According to r²SCAN, LuTaOs4Sn2 (space group P4/mmm) has a bulk modulus of 231 GPa.
According to r²SCAN+rVV10, SnAlInO₅ (space group Pnnm) has a computed least direct gap of 2.49 eV.
According to r²SCAN, GaAs3Se2 (space group Pm) has a formation energy of -0.07 eV/atom.
At the r²SCAN level, Al₂CrMoGe₂ (space group P3₁12) shows a largest atomic moment of 2.44 μB, a magnetisation of 0.27 T, a size of the spin polarisation at Fermi level of 100 % and a lead of parallel spins over the best other order of 51.3 meV per magnetic atom.
According to r²SCAN, Sn₂NiCo₃ (space group P3̄m1) has a largest atomic moment of 1.87 μB, a magnetisation of 0.69 T, a size of the spin polarisation at Fermi level of 11 % and a lead of parallel spins over the best other order of 11 meV per magnetic atom.
At the r²SCAN+rVV10 level, Co5SiP2 (space group P1) shows a volume of 11.0 Å³/atom.
At the r²SCAN level, Sc2Ir5AlB2 (space group P4/mbm) shows a shear modulus of 139 GPa and a Young's modulus of 353 GPa.
At the AMSET (on r²SCAN's bands) level, MgBaLiSbTe (space group Pnma) (light: 638, lifetime: 1, gap: HSE06, bands: semilocal, shift: 0.44) (remark: with an input set by hand) shows a mobility of electrons in the cell of 39.2 cm²/(V s) and a mobility of holes in the cell of 35.6 cm²/(V s).
According to r²SCAN+rVV10, chalcopyrite-type zinc tin antimonide has a volume of 31.1 Å³/atom.
At the r²SCAN level, tricalcium silicate (space group P6₃mc) shows a shear modulus of 56 GPa and a Young's modulus of 142 GPa. When Ca3SiO5 (phase not stated) is measured, the Young's modulus is 135 GPa.
At the an optimally tuned hybrid (PBE-based) level, chalcopyrite CuGaSe2 (space group I-42d) shows a tuned share of exact exchange at short range of 25.8 % and a spread of the Wannier function that it's tuned on of 4.00 Å².
At the r²SCAN level, AlMgSr₂N₃ (space group P1̄) shows a volume of 15.1 Å³/atom.
At the r²SCAN level, Sr3BiMnFeSb2O12 (space group Cc) shows a volume of 13.0 Å³/atom.
At the r²SCANh level, FeLiSe₂ (space group P3m1) shows a volume of 23.3 Å³/atom.
According to r²SCAN, SnBiTlO₆ (space group P312) has a density of 8.59 g/cm³, an energy above competing phases of 95 meV/atom and a cohesive energy of 3.87 eV/atom.
According to r²SCAN, Ba2SrCu3O7 (space group Pmmm) has a volume of 13.6 Å³/atom.
At the r²SCAN+U level, VAlO₃ (space group P1̄) shows a computed least direct gap of 1.59 eV.
At the r²SCAN+U level, cupric oxide (space group C2/c) shows a largest atomic moment of 0.64 μB, a magnetisation of 0.00 T and a lead of parallel spins over the best other order of -51 meV per magnetic atom. In the lab, CuO (monoclinic, C2/c) shows an ordered moment of 0.6 μB (for Cu).
According to r²SCAN, Lu2Mn3Ru (space group P63/mmc) has a bulk modulus of 82 GPa.
According to r²SCAN, RuCaSb₂Te₆ (space group P1̄) has a volume of 33.1 Å³/atom.
At the r²SCAN level, chalcopyrite cadmium germanium phosphide (space group I4̄2d) shows a shear modulus of 39 GPa and a Young's modulus of 99 GPa.
According to PBEsol+DMFT at 600 K, Cu3V4O12 (space group Im-3) has a magnetic ions' share of the states at the poorer edge of the gap by DMFT, taken as 0 if there is no gap or a wide band sets it of 0.00 %.
At the r²SCAN+U level, NiFe2SiO6 (space group P-1) shows a volume of 10.5 Å³/atom.
At the r²SCAN+U level, LaNi2O3(NO2) (space group P-1) shows a density of 4.91 g/cm³ and an energy above competing phases of 135 meV/atom.
According to r²SCAN+DMFT on the frontier bands at 600 K, paramagnetic, Cr₂Cu₂GeO₆ (space group C2/m) (bands: r2scan, kelvin: 600) has a paramagnet's gap by DMFT on the frontier bands of 3.6 eV and a paramagnet's lasting local moment along one axis by DMFT on the frontier bands of 3 μB.
At the r²SCAN level, TlTe₂ (space group R3̄m) shows a bulk modulus of 20 GPa.
According to r²SCAN, CsLiAu2 (space group I-42d) has a density of 7.07 g/cm³, an energy above competing phases of 228 meV/atom and a cohesive energy of 2.49 eV/atom.
According to r²SCAN, RbLiCl2 (space group Cmcm) has a magnetic moment of 0.00 μB/atom.
At the r²SCAN level, HfCoYN₃ (space group C2/m) shows a computed band gap of 0.16 eV.
At the r²SCAN level, HfYGe₂N₅ (space group P2₁/m) shows a volume of 12.0 Å³/atom.
According to r²SCAN+U, Bi2CoMnO6 (space group C2/c) has a density of 8.74 g/cm³ and an energy above competing phases of 22 meV/atom.
According to an optimally tuned hybrid (PBE-based), Tl2HgSnTe4 (space group I-42m) has a tuned share of exact exchange at short range of 23.8 % and a spread of the Wannier function that it's tuned on of 4.14 Å².